{"formula": "orthorhombic TaW5Mo6 (001) surface", "sg": "Immm", "case": "6.7 Å film", "xc": "PBEsol", "vacuum work function [eV]": 4.84}
{"formula": "Hf2AgZn2", "sg": "P4/mbm", "case": "(101) surface, 10.2 Å film", "xc": "PBEsol", "vacuum work function [eV]": 3.85}
{"formula": "trigonal Fe5Ge (11-20) surface", "sg": "P-3m1", "case": "8.0 Å film", "xc": "r2SCAN", "vacuum work function [eV]": 4.71}
{"formula": "monoclinic ZrHgS2 (100) surface", "sg": "C2/c", "case": "9.3 Å film", "xc": "PBEsol", "vacuum work function [eV]": 5.02}
{"formula": "BaIr2GaSn", "sg": "P4/nmm", "case": "(100) surface, 4.4 Å film", "xc": "r2SCAN+SOC", "remark": "doubtful", "vacuum work function [eV]": 2.86}
{"formula": "Ti4Pd4Au3", "sg": "I4/mmm", "case": "(101) surface, 9.9 Å film", "xc": "PBEsol", "vacuum work function [eV]": 3.98}
{"formula": "tetragonal La2Rh2Pd (101) surface", "sg": "P4/mbm", "case": "6.9 Å film", "xc": "optB88-vdW", "vacuum work function [eV]": 3.08}
{"formula": "orthorhombic Ba2PdO3 (001) surface", "sg": "Immm", "case": "19.8 Å film", "xc": "LDA", "vacuum work function [eV]": 2.60}
{"formula": "tetragonal TaNi4P2 (001) surface", "sg": "P42/mnm", "case": "7.0 Å film", "xc": "r2SCAN", "vacuum work function [eV]": 4.79}
{"formula": "YMnPdSi2", "case": "(100) film, about 8 Å thick, with Cu for the outermost Mn", "xc": "r2SCAN", "vacuum work function [eV]": 4.19}
{"formula": "cubic Mn2ZnGa (110) surface", "sg": "Fm-3m", "case": "8.3 Å film", "xc": "r2SCAN+rVV10", "vacuum work function [eV]": 4.35}
{"formula": "Nb5Mo4", "sg": "I4/mmm", "case": "(101) surface, 12.1 Å film", "xc": "r2SCAN", "vacuum work function [eV]": 3.76}
{"formula": "monoclinic Nb3Rh7 (100) surface", "sg": "C2/m", "case": "13.7 Å film", "xc": "HSE12s", "vacuum work function [eV]": 3.98}
{"formula": "rhombohedral Rh3In4 (0001) surface", "sg": "R-3m", "case": "14.5 Å film", "xc": "vdW-DF-cx", "vacuum work function [eV]": 4.41}
{"formula": "CaAuGa", "case": "(100) thin film, about 8 Å thick (on the ordered crystal's own axes), with Y for the outermost Ca", "xc": "HSE06", "vacuum work function [eV]": 3.19}
{"formula": "cubic ScIrCoIn (110) surface", "sg": "F-43m", "case": "4.4 Å film", "xc": "r2SCAN", "vacuum work function [eV]": 3.70}